Simulation summary

triclinic ordered NI0.5Br0.5Cl (space group P-1) was studied in r2SCAN+D3(BJ) (remark: doubtful), where its mean electron effective mass equals 1.70 electron masses.
Within rVV10, tetragonal FLi (space group I4/mmm) is found to have a lowest optical phonon at the zone centre (negative if imaginary) of 173.0 cm⁻¹.
tetragonal ordered TiPtNiIn0.5Al0.5 (space group P-4m2) (uniaxially strained by +1% along [001], zero transverse strain) was studied in OFR2, where its computed band gap equals 0.00 eV.
tetragonal Fe2Pd3Zn (space group P4/mmm) was studied in LDA, where its net magnetic moment equals 1.06 μB per atom.
Within GGA-PBEsol, orthorhombic MoTi2 (space group Cmcm) is found to have a density of states within about 0.2 eV of the Fermi level of 1.294 states/eV per atom.
tetragonal CuIr2Sc3 (space group P4/mmm) was studied in HSE (remark: without LO-TO splitting), where its highest zone-center phonon frequency equals 340 cm⁻¹.
monoclinic GePb3Si4 (space group Pm) was studied in r²SCAN, where its formation energy equals 0.30 eV per atom.
hexagonal CuNi2Ru (space group P-6m2) (biaxial ε∥ = +1%, (11-20) plane) was studied in r²SCAN, where its volume equals 11.8 Å³ per atom.
tetragonal Ag3Sc2Zr (space group P4/mmm) was studied in GGA-PBEsol, where its computed band gap equals 0.00 eV.
YLuCuO2 (space group I4mm) was studied in GGA-PBEsol, where its formation energy equals -2.32 eV per atom.
VHfNbC3 (space group P-3m1) was studied in HISS+SOC, where its density of states within about 0.4 eV of the Fermi level equals 0.246 states/eV per atom.
BeCa3O4 (space group I-42m) was studied in HSE, where its computed smallest direct gap equals 5.326 eV.